Computed values

Within HSE12s, the (110) surface of CoPt in P4/nmm (7.6 Å film) is found to have a work function of 4.71 eV.
The (10-10) surface of Pt3Al2 in P63/mmc (9.3 Å film) was studied in HSE, where its work function equals 4.51 eV.
The (100) surface plane of CoPd$_{3}$ in I4/mmm (thickness t = 7.6 Å) was studied in DFT-LDA, where its work function equals 5.36 eV.
The (100) surface plane of Sr$_{2}$CoPtO$_{6}$ in I4/m (thickness t = 10.5 Å) was studied in GGA-PBEsol, where its work function equals 5.13 eV.
When Ga (Cmce) is measured, the work function is 4.32 eV (polycrystal, photoelectric effect). Within GGA-PBEsol, the (010) surface plane of Ga (gallium) in Cmcm (thickness t = 4.0 Å) is found to have a work function of 4.47 eV.
Within vdW-DF-C09, the (11$\bar{2}$0) surface plane of PtAgCu$_{5}$Al in R3m (thickness t = 10.4 Å) is found to have a work function of 4.74 eV.
The (100) surface plane of BiMnSe$_{3}$ in P2$_{1}$/m (thickness t = 12.0 Å) was studied in DFT-LDA, where its work function equals 4.95 eV.
Within HSE, the (11$\bar{2}$0) surface plane of La$_{2}$Zr$_{3}$Zn$_{2}$ in R3m (thickness t = 12.7 Å) is found to have a work function of 3.39 eV.
Oxygen at the nitrogen position (ON) (3-fold site) in a sheet of W$_{2}$N$_{3}$ (ditungsten trinitride) (site fraction 1/21) was studied in HISS, where its work function equals 7.89 eV.
Within r²SCAN, the (11$\bar{2}$0) surface plane of WAlN$_{2}$ in P3m1 (thickness t = 7.5 Å) is found to have a work function of 3.67 eV.
The (11$\bar{2}$0) surface plane of BaSrMgPd in R3m (thickness t = 4.6 Å) was studied in HSE, where its work function equals 2.44 eV.
Within HSE, the (10-10) surface of SrPt3Si2 in P63/mmc (3.6 Å film) is found to have a work function of 4.18 eV.
The (110) surface plane of PtPdZn$_{4}$ in C2/m (thickness t = 13.4 Å) was studied in optB86b-vdW, where its work function equals 4.45 eV.
Within GGA-PBEsol, the (010) surface plane of Y$_{3}$Au$_{4}$Ga$_{2}$ in C2/m (thickness t = 4.5 Å) is found to have a work function of 4.05 eV.
Within HSE, the (311) surface of La3Sb in Pm-3m (8.9 Å film) is found to have a work function of 2.77 eV.
The (11$\bar{2}$0) surface plane of Sc$_{2}$AsS in R$\bar{3}$m (thickness t = 9.3 Å) was studied in r²SCAN, where its work function equals 3.34 eV.
Within DFT-LDA, the (110) surface plane of Al$_{2}$SiSe in I$\bar{4}$2d (thickness t = 6.0 Å) (remark: doubtful) is found to have a work function of 5.14 eV.
The (010) surface plane of ScRh$_{6}$Ga$_{5}$ in Cmmm (thickness t = 6.4 Å) was studied in HISS, where its work function equals 4.69 eV.
The (110) surface plane of RhZnSb in F$\bar{4}$3m (thickness t = 8.6 Å) was studied in HSE, where its work function equals 4.62 eV.
Within r²SCAN, the (110) surface plane of Ru$_{4}$RhPt$_{3}$ in P4mm (thickness t = 7.6 Å) is found to have a work function of 5.26 eV.
The (010) surface of Mo2AsS2 in P21/m (9.5 Å film) was studied in GGA-PBEsol, where its work function equals 4.63 eV.
Within SG4, a (110) slab of Mg$_{3}$Zn$_{2}$In (roughly 9 angstroms thick, using the ordered phase's crystallographic axes, outermost magnesium atoms replaced by lithium) is found to have a work function of 3.59 eV.
Within MS-PBEl, the (11-20) surface of LaRhCuZn in R3m (6.4 Å film) is found to have a work function of 3.39 eV.
Within HSE, the (100) surface plane of YNi$_{4}$Sb$_{2}$ in P4$_{2}$/mnm (thickness t = 7.4 Å) is found to have a work function of 4.75 eV.
Within GGA-PBEsol, the (111) surface plane of BaBi$_{3}$ in Pm$\bar{3}$m (thickness t = 11.7 Å) is found to have a work function of 3.29 eV.
A (001) slab of WCr (slab thickness ca. 13 Å, Miller indices {110} in the underlying cubic lattice, Mn substitution at the outermost Cr positions) was studied in r²SCAN (remark: doubtful), where its work function equals 4.71 eV.
A (10$\bar{1}$1) slab of Zn$_{4}$Al (slab thickness ca. 10 Å, Miller indices {733} in the underlying cubic lattice, Cd substitution at the outermost Zn positions) was studied in HSE, where its work function equals 4.21 eV.
The (110) surface plane of HfIrSn in F$\bar{4}$3m (thickness t = 4.5 Å) was studied in r²SCAN, where its work function equals 4.30 eV.
Within LAK, the (100) surface plane of AuSnAs in C2 (thickness t = 13.3 Å) is found to have a work function of 4.90 eV.
Within BEEF-vdW, a (101) slab of Ag$_{2}$In (slab thickness ca. 8 Å, Miller indices {610} in the underlying cubic lattice, Sn substitution at the outermost In positions) is found to have a work function of 4.51 eV.
The (100) surface plane of Pd$_{2}$AuIn$_{2}$ in P4/mbm (thickness t = 7.4 Å) was studied in WC, where its work function equals 4.35 eV.
The (001) surface plane of LaGa$_{3}$ in C2/m (thickness t = 20.8 Å) was studied in r2SCAN+D4, where its work function equals 3.92 eV.